Computed values

compound; case; functional; remark; result
defect complex of an oxygen vacancy and an added nitrogen atom near the a-SiO2/a-InGaZnO4 heterointerface; 0.8 Å into the amorphous InGaZnO4 from interface 1; HSE06 hybrid DFT; "one site in one model; the passivant doesn't stay bonded at the defect; its depth differs with its charge"; "total spin magnetic moment (q = +4) 1 Bohr magnetons; nearest-neighbor distance of the N atom, to O, charge state +4 1.126 Å; IAO charge on the nitrogen atom (q = +4) 0.15 e; largest local magnetic moment by Hirshfeld analysis, on N, charge state +4 0.52 Bohr magnetons"
a Ga dangling bond (backed by three N) with added Cl near the interface of SiO2 on the polar faces of GaN; 0.7 Å into the GaN from interface 1, the Ga face, (0001), of GaN against SiO2; HSE06 hybrid DFT; "one site in one model; the passivant also bonds to other atoms"; "total spin magnetic moment (q = 0) 0.00 Bohr magnetons; nearest-neighbor distance of the Cl atom, to Ga, charge state 0 2.336 Å; IAO charge on the chlorine atom (q = 0) -0.10 e"
defect complex of an oxygen vacancy and an added chlorine atom near the a-Al2O3/a-InGaZnO4 heterointerface; 2.0 Å into the amorphous Al2O3 from interface 1; HSE06 hybrid DFT; one site in one model; "total spin magnetic moment (q = +1) 0.00 Bohr magnetons; nearest-neighbor distance of the Cl atom, to Al, charge state +1 2.178 Å; IAO charge on the chlorine atom (q = +1) -0.14 e"
K_ad on free-standing ML 2H-WS2; -; HSE06 hybrid DFT; such sites, shapes and spins missed their lab check; "net spin magnetic moment (q = +1) 0.0 Bohr magnetons; nearest-neighbour K–S distance in charge state +1 3.25 Å; K atom height h relative to the outer atomic plane of the sheet at charge +1 2.67 Å; net Bader charge of K in the +1 charge state 0.93 e"
Si3N4/Si(111) interface with a nearby nitrogen vacancy; 2.2 Å into the amorphous Si3N4 from interface 2, at a site bonded to 3 Si; HSE06 hybrid DFT; one site in one model; "total spin magnetic moment (q = +1) 0.00 Bohr magnetons; smallest Si-Si interatomic distance across the vacant site (charge state +1) 2.49 Å"
silver atom replacing tungsten in a free-standing 2H-WSe2 monolayer; -; HSE06 hybrid DFT; "the spin is unsure; such sites, shapes and spins missed their lab check"; "net spin magnetic moment (q = +1) 2 Bohr magnetons; net spin magnetic moment (q = 0) 5 Bohr magnetons; net spin magnetic moment (q = -1) 4 Bohr magnetons; net spin magnetic moment (q = -2) 3 Bohr magnetons"
an O vacancy near the interface of Al2O3 on Al0.25Ga0.75N(0001); 3.6 Å into the amorphous Al2O3 from interface 1, the Ga face, (0001), of Al0.25Ga0.75N against Al2O3, at a site bonded to 3 Al; HSE06 hybrid DFT; one site in one model; "total spin magnetic moment (q = 0) 0.00 Bohr magnetons; smallest Al-Al interatomic distance across the vacant site (charge state 0) 2.95 Å"
interstitial H near the a-Al2O3/a-InGaZn4O7 interface; 6.9 Å into the amorphous InGaZn4O7 from interface 2, bonded to 1 O at charge +1, bonded to 1 In + 1 Zn at charge -1; HSE06 hybrid DFT; one site in one model; "total spin magnetic moment (q = +1) 0.00 Bohr magnetons; nearest-neighbor distance of the H atom, to O, charge state +1 0.968 Å; IAO charge on the hydrogen atom (q = +1) 0.38 e"
C_P in free-standing monolayer phosphorene; -; HSE06 hybrid DFT; such sites, shapes and spins missed their lab check; "net spin magnetic moment (q = -1) 0.0 Bohr magnetons; nearest-neighbour C–P distance in charge state -1 1.78 Å; net Bader charge of C in the -1 charge state -2.05 e"
N dangling bond (backed by two Si) near the interface of SiO2 on Si3N4 (model 2); 1.2 Å into the amorphous Si3N4 from interface 2; HSE06 hybrid DFT; one site in one model; "total spin magnetic moment (q = +1) 0.00 Bohr magnetons; d_min of the N atom (bond to N, q = +1) 1.702 Å; IAO charge on the nitrogen atom (q = +1) -0.70 e"
vacancy of Mo in free-standing monolayer MoS2 (2H) under 2% biaxial compression; -; HSE06 hybrid DFT; such sites, shapes and spins missed their lab check; "net spin magnetic moment (q = 0) 0.0 Bohr magnetons; net spin magnetic moment (q = -1) 1 Bohr magnetons; net spin magnetic moment (q = -2) 2 Bohr magnetons"
interstitial H near the SiO2/Si0.75Ge0.25(001) interface, with Si0.75Ge0.25 strained to match Si; 2.0 Å into the amorphous SiO2 from interface 2, bonded to 1 O at charge +1, bonded to 1 H at charge -1; HSE06 hybrid DFT; one site in one model; "total spin magnetic moment (q = +1) 0.00 Bohr magnetons; nearest-neighbor distance of the H atom, to O, charge state +1 0.972 Å; IAO charge on the hydrogen atom (q = +1) 0.44 e"
Si dangling bond (backed by three O) with added O near the interface of SiO2 on the polar faces of 4H-SiC; 4.6 Å into the amorphous SiO2 from interface 1, the Si face, (0001), of 4H-SiC against SiO2; HSE06 hybrid DFT; one site in one model; "total spin magnetic moment (q = 0) 1 Bohr magnetons; nearest-neighbor distance of the O atom, to Si, charge state 0 1.651 Å; IAO charge on the oxygen atom (q = 0) -0.48 e; largest local magnetic moment by Hirshfeld analysis, on O, charge state 0 0.87 Bohr magnetons"
O vacancy near the interface of SiO2 on Si-strained Si0.5Ge0.5(001); 0.1 Å into the Si0.5Ge0.5 from interface 2, at a site bonded to 2 Si; HSE06 hybrid DFT; one site in one model; "total spin magnetic moment (q = 0) 0.00 Bohr magnetons; smallest Si-Si interatomic distance across the vacant site (charge state 0) 2.72 Å"
Cl on Se's site in free-standing monolayer 2H-MoSe2; -; HSE06 hybrid DFT; "the spin is unsure; such sites, shapes and spins missed their lab check"; net spin magnetic moment (q = -1) 2 Bohr magnetons
N vacancy near the interface of Si3N4 on the polar faces of Al0.25Ga0.75N; 1.8 Å into the amorphous Si3N4 from interface 2, the N face, (000-1), of Al0.25Ga0.75N against Si3N4, at a site bonded to 3 Si; HSE06 hybrid DFT; "one site in one model; the carrier is trapped on other atoms nearby"; "total spin magnetic moment (q = 0) 1 Bohr magnetons; smallest Si-Si interatomic distance across the vacant site (charge state 0) 2.44 Å; largest local magnetic moment by Hirshfeld analysis, on N, charge state 0 0.62 Bohr magnetons"